Calculated properties

| Formula | System | Theory | Remark | Et − EV, vertical transition -1 → -2 [eV] | -1 → -2 charge transition level below the conduction band bottom, atoms fixed in the relaxed structure of charge state -1 [eV] | Et − EV, vertical transition -2 → -1 [eV] | -2 → -1 charge transition level below the conduction band bottom, atoms fixed in the relaxed structure of charge state -2 [eV] |
|---|---|---|---|---|---|---|---|
| amorphous Si2N2O | Ir_{Si} defect, average over sites | HSE06 | this method missed its lab check in oxides; a learned potential made the glass | 4.34 | 0.35 | 2.13 | 2.56 |